Computed values

DD-RSH-CAM run on GaInZnO4 (space group R3m), gallium-site beryllium (BeGa) (remark: this method missed its lab check on levels) finished: zero phonon line (electron capture at charge 0) = 1.79 eV, relaxation energy (electron capture at charge 0) = 1.25 eV, mean phonon energy (electron capture at charge 0) = 50 meV, lower bound on the Huang Rhys factor (electron capture at charge 0) = 25.1, classical barrier to nonradiative capture (electron capture at charge 0) = 0.06 eV
HSE06 hybrid DFT run on hexagonal CdS, cadmium-site tungsten (WCd) finished: zero phonon line (hole capture at charge +1) = 1.78 eV, relaxation energy (hole capture at charge +1) = 0.48 eV, mean phonon energy (hole capture at charge +1) = 35 meV, lower bound on the Huang Rhys factor (hole capture at charge +1) = 13.7, classical barrier to nonradiative capture (hole capture at charge +1) = 0.89 eV, emission peak if radiative (hole capture at charge +1) = 1.30 eV
r²SCAN with HSE06 band edges + a polaron self-interaction correction run on InAl7N8 (space group Cm), Gd on In's site, an ordered alloy finished: zero phonon line (electron capture at charge +1) = 3.86 eV, relaxation energy (electron capture at charge +1) = 0.65 eV, mean phonon energy (electron capture at charge +1) = 69 meV, lower bound on the Huang Rhys factor (electron capture at charge +1) = 9.4, classical barrier to nonradiative capture (electron capture at charge +1) = 3.98 eV, emission width at 300 K (electron capture at charge +1) = 0.53 eV
DD-RSH-CAM run on 3R-MoS2, tantalum interstitial (Ta(i)) (remark: a lower state may be missing; a less sure level; a charge may not be stable; this method missed its lab check on levels) finished: zero phonon line (electron capture at charge +2) = 0.71 eV, relaxation energy (electron capture at charge +2) = 0.06 eV, emission peak if radiative (electron capture at charge +2) = 0.65 eV, emission width at 300 K (electron capture at charge +2) = 0.13 eV
r²SCAN with HSE06 band edges run on rhombohedral TiBaO3, oxygen-site arsenic (AsO) (remark: this method missed its lab check on levels) finished: zero phonon line (hole capture at charge -1) = 2.72 eV, relaxation energy (hole capture at charge -1) = 0.65 eV, mean phonon energy (hole capture at charge -1) = 63 meV, lower bound on the Huang Rhys factor (hole capture at charge -1) = 10.3, classical barrier to nonradiative capture (hole capture at charge -1) = 1.66 eV, emission width at 300 K (hole capture at charge -1) = 0.52 eV
DD-RSH-CAM run on Pb2ZrTiO6 (space group R3m), Sb on Pb's site, on the 3a site with 9 O neighbours at a mean 2.77 Å (remark: this method missed its lab check on levels) finished: zero phonon line (hole capture at charge 0) = 3.30 eV, relaxation energy (hole capture at charge 0) = 1.23 eV, mean phonon energy (hole capture at charge 0) = 72 meV, classical barrier to nonradiative capture (hole capture at charge 0) = 0.88 eV, emission peak if radiative (hole capture at charge 0) = 2.08 eV, emission width at 300 K (hole capture at charge 0) = 0.75 eV
r²SCAN with HSE06 band edges run on hexagonal La2O3 (space group P-3m1), lanthanum-site palladium (PdLa) finished: zero phonon line (hole capture at charge -3) = 3.12 eV, relaxation energy (hole capture at charge -3) = 1.05 eV, mean phonon energy (hole capture at charge -3) = 39 meV, lower bound on the Huang Rhys factor (hole capture at charge -3) = 27.1, classical barrier to nonradiative capture (hole capture at charge -3) = 1.01 eV, emission width at 300 K (hole capture at charge -3) = 0.60 eV
HSE06 hybrid DFT run on 4H-SiC (space group P63mc), Cu on Si's site, on the 2b site with 4 C neighbours at a mean 1.89 Å (remark: this method missed its lab check on levels) finished: zero phonon line (electron capture at charge 0) = 1.86 eV, relaxation energy (electron capture at charge 0) = 0.26 eV, mean phonon energy (electron capture at charge 0) = 80 meV, lower bound on the Huang Rhys factor (electron capture at charge 0) = 3.3, classical barrier to nonradiative capture (electron capture at charge 0) = 2.42 eV, emission peak if radiative (electron capture at charge 0) = 1.59 eV
DD-RSH-CAM run on B4C (space group Cm), silicon interstitial (Si(i)) (remark: a lower state may be missing; the guest may have taken a host atom's site; this method missed its lab check on levels) finished: zero phonon line (hole capture at charge -1) = 2.25 eV, relaxation energy (hole capture at charge -1) = 0.38 eV, emission peak if radiative (hole capture at charge -1) = 1.86 eV, emission width at 300 K (hole capture at charge -1) = 0.44 eV
HSE06 hybrid DFT run on polar orthorhombic HfO2 (space group Pca21), hafnium-site vanadium (remark: this method missed its lab check on levels) finished: zero phonon line (electron capture at charge 0) = 3.59 eV, relaxation energy (electron capture at charge 0) = 1.51 eV, mean phonon energy (electron capture at charge 0) = 75 meV, lower bound on the Huang Rhys factor (electron capture at charge 0) = 20.2, classical barrier to nonradiative capture (electron capture at charge 0) = 0.72 eV, emission peak if radiative (electron capture at charge 0) = 2.09 eV
HSE06 hybrid DFT run on orthorhombic GeSe, germanium-site tantalum (TaGe) (remark: a charge may not be stable) finished: zero phonon line (electron capture at charge +1) = 0.77 eV
HSE06 hybrid DFT run on C (space group Fd-3m), substitutional lead dopant (PbC) (remark: not converged with the cell's size) finished: zero phonon line (electron capture at charge +1) = 5.07 eV, relaxation energy (electron capture at charge +1) = 0.18 eV, mean phonon energy (electron capture at charge +1) = 143 meV, lower bound on the Huang Rhys factor (electron capture at charge +1) = 1.3, classical barrier to nonradiative capture (electron capture at charge +1) = 32.40 eV, emission peak if radiative (electron capture at charge +1) = 4.88 eV
DD-RSH-CAM run on tetragonal TiPbO3, titanium-site aluminum (AlTi) (remark: this method missed its lab check on levels) finished: zero phonon line (electron capture at charge 0) = 3.49 eV, relaxation energy (electron capture at charge 0) = 1.03 eV, mean phonon energy (electron capture at charge 0) = 47 meV, lower bound on the Huang Rhys factor (electron capture at charge 0) = 21.8, classical barrier to nonradiative capture (electron capture at charge 0) = 1.47 eV, emission peak if radiative (electron capture at charge 0) = 2.46 eV
HSE06 hybrid DFT run on β-Ga2O3 (space group C2/m), N on O's site, on the 4i site with 3 Ga neighbours at a mean 1.87 Å (remark: not checked against measurements) finished: zero phonon line (hole capture at charge -1) = 2.98 eV, relaxation energy (hole capture at charge -1) = 1.07 eV, mean phonon energy (hole capture at charge -1) = 59 meV, lower bound on the Huang Rhys factor (hole capture at charge -1) = 18.1, classical barrier to nonradiative capture (hole capture at charge -1) = 0.85 eV, emission peak if radiative (hole capture at charge -1) = 1.91 eV
r²SCAN+rVV10 with HSE06 band edges run on ordered In0.75Al0.25As (space group P-43m), indium-site tantalum (TaIn), chemically ordered alloy finished: zero phonon line (electron capture at charge +2) = 0.65 eV, relaxation energy (electron capture at charge +2) = 0.09 eV, emission width at 300 K (electron capture at charge +2) = 0.16 eV
DD-RSH-CAM run on tungstenite (WS2) (space group P63/mmc), tungsten-site germanium (GeW) finished: zero phonon line (hole capture at charge -2) = 0.92 eV, relaxation energy (hole capture at charge -2) = 0.04 eV, emission peak if radiative (hole capture at charge -2) = 0.88 eV, emission width at 300 K (hole capture at charge -2) = 0.11 eV
r²SCAN with HSE06 band edges run on WO3 (space group P21/c), chlorine interstitial (Cl(i)) (remark: a lower state may be missing) finished: zero phonon line (hole capture at charge -1) = 2.08 eV, relaxation energy (hole capture at charge -1) = 0.97 eV, mean phonon energy (hole capture at charge -1) = 42 meV, lower bound on the Huang Rhys factor (hole capture at charge -1) = 23.0, classical barrier to nonradiative capture (hole capture at charge -1) = 0.31 eV, emission width at 300 K (hole capture at charge -1) = 0.58 eV
DD-RSH-CAM run on orthorhombic YF3, yttrium-site germanium (GeY) (remark: this method missed its lab check on levels) finished: zero phonon line (hole capture at charge -2) = 10.79 eV, relaxation energy (hole capture at charge -2) = 2.06 eV, mean phonon energy (hole capture at charge -2) = 40 meV, lower bound on the Huang Rhys factor (hole capture at charge -2) = 52.1, classical barrier to nonradiative capture (hole capture at charge -2) = 9.23 eV, emission peak if radiative (hole capture at charge -2) = 8.73 eV
r²SCAN with HSE06 band edges + a polaron self-interaction correction run on Al2MgO4 spinel (space group Fd-3m), aluminum-site boron (BAl) finished: zero phonon line (electron capture at charge +1) = 5.12 eV, relaxation energy (electron capture at charge +1) = 1.31 eV, mean phonon energy (electron capture at charge +1) = 79 meV, lower bound on the Huang Rhys factor (electron capture at charge +1) = 16.6, classical barrier to nonradiative capture (electron capture at charge +1) = 2.77 eV, emission width at 300 K (electron capture at charge +1) = 0.79 eV
HSE06 hybrid DFT run on zircon-type HfSiO4, oxygen-site phosphorus (PO) (remark: not checked against measurements) finished: zero phonon line (hole capture at charge -1) = 4.05 eV, relaxation energy (hole capture at charge -1) = 0.99 eV, mean phonon energy (hole capture at charge -1) = 71 meV, lower bound on the Huang Rhys factor (hole capture at charge -1) = 13.8, classical barrier to nonradiative capture (hole capture at charge -1) = 2.39 eV, emission peak if radiative (hole capture at charge -1) = 3.07 eV
r²SCAN with HSE06 band edges run on ZrSiO4 (space group I41/amd), silicon-site gold (AuSi) finished: zero phonon line (hole capture at charge -2) = 3.50 eV, relaxation energy (hole capture at charge -2) = 1.02 eV, mean phonon energy (hole capture at charge -2) = 66 meV, classical barrier to nonradiative capture (hole capture at charge -2) = 1.50 eV, emission width at 300 K (hole capture at charge -2) = 0.66 eV
DD-RSH-CAM run on 3R-InSe, ruthenium interstitial (Ru(i)) (remark: a lower state may be missing; this method missed its lab check on levels) finished: zero phonon line (electron capture at charge +1) = 1.00 eV, relaxation energy (electron capture at charge +1) = 0.25 eV, mean phonon energy (electron capture at charge +1) = 20 meV, lower bound on the Huang Rhys factor (electron capture at charge +1) = 12.6, classical barrier to nonradiative capture (electron capture at charge +1) = 0.55 eV, emission peak if radiative (electron capture at charge +1) = 0.75 eV
r²SCAN with HSE06 band edges run on tetragonal GeO2, oxygen-site carbon (CO) finished: zero phonon line (hole capture at charge -1) = 2.16 eV, relaxation energy (hole capture at charge -1) = 0.81 eV, mean phonon energy (hole capture at charge -1) = 71 meV, lower bound on the Huang Rhys factor (hole capture at charge -1) = 11.4, classical barrier to nonradiative capture (hole capture at charge -1) = 0.57 eV, emission width at 300 K (hole capture at charge -1) = 0.60 eV
r²SCAN with HSE06 band edges run on ordered Sc0.125Al0.875N (space group Cm), aluminum-site tungsten (WAl), ordered alloy, Wyckoff position 2a, coordinated by 4 N at an average distance of 1.91 Å finished: zero phonon line (electron capture at charge +2) = 2.77 eV, relaxation energy (electron capture at charge +2) = 0.62 eV, mean phonon energy (electron capture at charge +2) = 90 meV, lower bound on the Huang Rhys factor (electron capture at charge +2) = 6.8, classical barrier to nonradiative capture (electron capture at charge +2) = 1.86 eV, emission width at 300 K (electron capture at charge +2) = 0.57 eV
r²SCAN with HSE06 band edges + a polaron self-interaction correction run on beta-Si3N4, silicon-site indium (InSi) (remark: this method missed its lab check on levels) finished: zero phonon line (electron capture at charge 0) = 4.73 eV, relaxation energy (electron capture at charge 0) = 0.77 eV, mean phonon energy (electron capture at charge 0) = 88 meV, lower bound on the Huang Rhys factor (electron capture at charge 0) = 8.8, classical barrier to nonradiative capture (electron capture at charge 0) = 5.04 eV, emission width at 300 K (electron capture at charge 0) = 0.64 eV
HSE06 hybrid DFT run on zinc-blende GeSi (space group F-43m), interstitial W (remark: a lower state may be missing; this method missed its lab check on levels) finished: zero phonon line (electron capture at charge +1) = 0.78 eV, relaxation energy (electron capture at charge +1) = 0.10 eV, mean phonon energy (electron capture at charge +1) = 31 meV, lower bound on the Huang Rhys factor (electron capture at charge +1) = 3.2, classical barrier to nonradiative capture (electron capture at charge +1) = 1.20 eV, emission peak if radiative (electron capture at charge +1) = 0.68 eV
r²SCAN+rVV10 with HSE06 band edges run on ZnTe (space group F-43m), interstitial Ru (remark: a lower state may be missing) finished: zero phonon line (electron capture at charge +1) = 1.56 eV, relaxation energy (electron capture at charge +1) = 0.29 eV, mean phonon energy (electron capture at charge +1) = 15 meV, lower bound on the Huang Rhys factor (electron capture at charge +1) = 19.9, classical barrier to nonradiative capture (electron capture at charge +1) = 1.36 eV, emission width at 300 K (electron capture at charge +1) = 0.29 eV
r²SCAN with HSE06 band edges + a polaron self-interaction correction run on cubic In2O3, indium-site vanadium, Wyckoff position 24d, coordinated by 6 O at an average distance of 2.19 Å (remark: this method missed its lab check on levels) finished: zero phonon line (hole capture at charge +1) = 1.68 eV, relaxation energy (hole capture at charge +1) = 0.66 eV, mean phonon energy (hole capture at charge +1) = 66 meV, lower bound on the Huang Rhys factor (hole capture at charge +1) = 10.0, classical barrier to nonradiative capture (hole capture at charge +1) = 0.40 eV, emission width at 300 K (hole capture at charge +1) = 0.53 eV
DD-RSH-CAM run on α-Al2O3 (space group R-3c), vanadium (V, which isn't a vacancy) on Al's site (remark: this method missed its lab check on levels) finished: zero phonon line (hole capture at charge -1) = 6.22 eV, relaxation energy (hole capture at charge -1) = 1.20 eV, mean phonon energy (hole capture at charge -1) = 94 meV, lower bound on the Huang Rhys factor (hole capture at charge -1) = 12.8, classical barrier to nonradiative capture (hole capture at charge -1) = 5.23 eV, emission peak if radiative (hole capture at charge -1) = 5.01 eV
DD-RSH-CAM run on wurtzite AlN (space group P63mc), aluminum-site tungsten (WAl) finished: zero phonon line (electron capture at charge +2) = 3.69 eV, relaxation energy (electron capture at charge +2) = 0.83 eV, mean phonon energy (electron capture at charge +2) = 98 meV, lower bound on the Huang Rhys factor (electron capture at charge +2) = 8.5, classical barrier to nonradiative capture (electron capture at charge +2) = 2.47 eV, emission peak if radiative (electron capture at charge +2) = 2.86 eV
DD-RSH-CAM run on zinc-blende AlAs, ruthenium interstitial (Ru(i)) (remark: a lower state may be missing; this method missed its lab check on levels) finished: zero phonon line (electron capture at charge +1) = 1.31 eV, relaxation energy (electron capture at charge +1) = 0.26 eV, mean phonon energy (electron capture at charge +1) = 29 meV, lower bound on the Huang Rhys factor (electron capture at charge +1) = 8.7, classical barrier to nonradiative capture (electron capture at charge +1) = 1.10 eV, emission peak if radiative (electron capture at charge +1) = 1.06 eV
r²SCAN+rVV10 with HSE06 band edges run on hexagonal BN, boron-site calcium (CaB) (remark: this method missed its lab check on levels) finished: zero phonon line (electron capture at charge 0) = 3.03 eV, relaxation energy (electron capture at charge 0) = 0.59 eV, mean phonon energy (electron capture at charge 0) = 111 meV, classical barrier to nonradiative capture (electron capture at charge 0) = 2.51 eV, emission width at 300 K (electron capture at charge 0) = 0.61 eV